Simulation summary

trigonal WMoS3Te [P3m1], Sb_W, 1 in 4 / rev-vdW-DF2 (remark: doubtful) / net spin magnetic moment per cell 0.254 Bohr magnetons / maximum local spin moment 0.050 Bohr magnetons
monoclinic GeSi2N4 [Pm], In_Si (site 3 of 4), 1 in 8 / PBE (remark: doubtful: the moment doesn't fit the electron count, so bands are partly filled on this k-mesh) / net spin magnetic moment per cell 0.667 Bohr magnetons / maximum local spin moment 0.228 Bohr magnetons
monoclinic SnGe3Si2N8 [Pm], V_Ge^× (site 2 of 3), 28-atom cell / PBEsol (remark: doubtful: the moment doesn't fit the electron count, so bands are partly filled on this k-mesh) / net spin magnetic moment per cell 3.5 Bohr magnetons / maximum local spin moment 0.715 Bohr magnetons
orthorhombic SrCaSi [Pnma], As_Si, 25% As / AM05 (remark: doubtful) / net spin magnetic moment per cell 0.174 Bohr magnetons / maximum local spin moment 0.010 Bohr magnetons
tetragonal MgC2 (magnesium dicarbide) [I4/mmm], P_C, 1 in 16 / LDA (remark: doubtful) / net spin magnetic moment per cell 0.250 Bohr magnetons / maximum local spin moment 0.018 Bohr magnetons
trigonal CdZn3S2Se2 [P3m1], P_S (next to 4 Zn), 1 in 8 / PBE (remark: doubtful) / net spin magnetic moment per cell 0.190 Bohr magnetons / maximum local spin moment 0.020 Bohr magnetons
Ge3N4 [I-43d], neutral Ge vacancy, 28-atom cell / RPBE / net spin magnetic moment per cell 4 Bohr magnetons / maximum local spin moment 0.712 Bohr magnetons
ScGa2AlO6 [R3], neutral Al vacancy, 40-atom cell / PBEsol / net spin magnetic moment per cell 3 Bohr magnetons / maximum local spin moment 0.335 Bohr magnetons
monoclinic TaSbO5 [C2/m], V_Ta^×, 28-atom cell / PBE (remark: doubtful: the moment doesn't fit the electron count, so bands are partly filled on this k-mesh) / net spin magnetic moment per cell 4.867 Bohr magnetons / maximum local spin moment 0.840 Bohr magnetons
monoclinic SnGe2N4 [Cc], Al_Ge (site 2 of 2), 1 in 8 / PBE / net spin magnetic moment per cell 1.001 Bohr magnetons / maximum local spin moment 0.097 Bohr magnetons
monoclinic Sc3InGaN5 [Cm], N_i^×, 30-atom cell / LDA / net spin magnetic moment per cell 1 Bohr magnetons / maximum local spin moment 0.384 Bohr magnetons
GaN (gallium mononitride), F_i^×, 36-atom cell / PBE+D3(BJ) (remark: doubtful) / net spin magnetic moment per cell 0.000 Bohr magnetons / maximum local spin moment 0.000 Bohr magnetons
InGa2PAs2 [P3m1], Si substituting for Ga (next to 1 As and 3 P), 12.5% Si / HSEsol (remark: doubtful) / net spin magnetic moment per cell 0.000 Bohr magnetons / maximum local spin moment 0.000 Bohr magnetons
tetragonal CdCl2 (cadmium dichloride) [P-4m2], Cu_Cd, 1 in 8 / PBE+D3(BJ) / net spin magnetic moment per cell 1 Bohr magnetons / maximum local spin moment 0.511 Bohr magnetons
Sn3Si3N8 [Pm], Al substituting for Si (site 2 of 3), 1 in 6 / PBEsol (remark: doubtful: the moment doesn't fit the electron count, so bands are partly filled on this k-mesh) / net spin magnetic moment per cell 0.788 Bohr magnetons / maximum local spin moment 0.097 Bohr magnetons
Hf2ZrTiS8, neutral S vacancy (next to 1 Hf and 2 Ti) in a sheet, 36-atom cell / PBE (remark: doubtful: the moment doesn't fit the electron count, so bands are partly filled on this k-mesh) / net spin magnetic moment per cell 1.191 Bohr magnetons / maximum local spin moment 0.470 Bohr magnetons
tetragonal CuGaI4 [I-4], V_Ga^×, 30-atom cell / PBE / net spin magnetic moment per cell 1 Bohr magnetons / maximum local spin moment 0.113 Bohr magnetons
trigonal Ba3NiTa2O9 (barium nickel tantalate) [P-3m1], V_O^× (next to 2 Ta), 30-atom cell / WC (remark: doubtful: the moment doesn't fit the electron count, so bands are partly filled on this k-mesh) / net spin magnetic moment per cell 3.449 Bohr magnetons / maximum local spin moment 1.442 Bohr magnetons
ordered GaSe0.5S0.5, V_Ga^× (next to 1 Ga and 3 Se) in a sheet, 36-atom cell / PBE (remark: doubtful) / net spin magnetic moment per cell 1 Bohr magnetons
tetragonal lead(II) titanate, In_Pb, 25% In / PBE / net spin magnetic moment per cell 0.996 Bohr magnetons
NbV3O8 [C2/m], W substituting for Nb, 1 in 4 / HSEsol / net spin magnetic moment per cell 17 Bohr magnetons / maximum local spin moment 1.344 Bohr magnetons
rhombohedral lithium metaniobate [R3c], Cl_O, 1 in 24 / r²SCAN+D3(BJ) / net spin magnetic moment per cell 1 Bohr magnetons / maximum local spin moment 0.201 Bohr magnetons
spinel cadmium aluminum sulfide, As_S, 12.5% As / LDA (remark: doubtful) / net spin magnetic moment per cell 0.145 Bohr magnetons / maximum local spin moment 0.031 Bohr magnetons
trigonal Cd5ZnO6 [P-3m1], V_Cd^× (site 1 of 3), 36-atom cell / PBE (remark: doubtful: the moment doesn't fit the electron count, so bands are partly filled on this k-mesh) / net spin magnetic moment per cell 1.665 Bohr magnetons / maximum local spin moment 0.171 Bohr magnetons
rhombohedral HgZnSeTe [R3m], Cu_Zn, 1 in 7 / PBE (remark: doubtful) / net spin magnetic moment per cell 0.230 Bohr magnetons / maximum local spin moment 0.045 Bohr magnetons
zinc blende ZnS, V_Zn^×, 32-atom cell / PBEsol (remark: doubtful: the moment doesn't fit the electron count, so bands are partly filled on this k-mesh) / net spin magnetic moment per cell 0.880 Bohr magnetons / maximum local spin moment 0.075 Bohr magnetons
chalcopyrite CuInSe2 [I-42d], Ti substituting for In, 1 in 8 / r2SCAN / net spin magnetic moment per cell 0.960 Bohr magnetons / maximum local spin moment 0.753 Bohr magnetons
In2Ga4PAs5 [Pmm2], neutral As vacancy (site 1 of 3), 24-atom cell / PBEsol (remark: doubtful) / net spin magnetic moment per cell 0.420 Bohr magnetons / maximum local spin moment 0.045 Bohr magnetons
CdScInO4 [R3m], neutral In vacancy, 28-atom cell / PBE / net spin magnetic moment per cell 3 Bohr magnetons / maximum local spin moment 0.474 Bohr magnetons
rhombohedral GaAlO3 [R32], F_O (site 2 of 2), 16.7% F / mBJ / net spin magnetic moment per cell 1 Bohr magnetons / maximum local spin moment 0.516 Bohr magnetons
1T-TiS2 [P-3m1], V substituting for Ti, under +1% of biaxial strain in the (0001) plane, 1 in 9 / rev-vdW-DF2 (remark: doubtful: the moment doesn't fit the electron count, so bands are partly filled on this k-mesh) / net spin magnetic moment per cell 0.777 Bohr magnetons / maximum local spin moment 0.720 Bohr magnetons
vacancy-ordered double perovskite rubidium chloroplatinate, Se_Cl, 4.17% Se / PBEsol / net spin magnetic moment per cell 1 Bohr magnetons / maximum local spin moment 0.484 Bohr magnetons